DFT results

formula & case & functional & remark & shortest O–Ta distance between the molecule and the surface (O in the molecule, Ta in the surface) [Å] & shortest Mo–N distance between the molecule and the surface (Mo in the molecule, N in the surface) [Å] & vertical distance of the precursor's Mo above the undisturbed layer's highest heavy atom [Å] & q$_{Bader}$ of the adsorbed molecule [e] \\
\hline
distorted cubic TaN(100), bare & MoO2Cl2 adsorbed on a full inhibitor layer of bis(dimethylamino)dimethylsilane (bound by SiMe2(NMe2)2 → SiC4H12N* + C2H6N*; 1.3 per nm²), simulation cell cross-section 1.54 nm² & r²SCAN+rVV10 & its electronic state is in doubt; the ideal slab's distortion is peculiar to this cell & 1.92 & 1.90 & -1.4 & -1.64 \\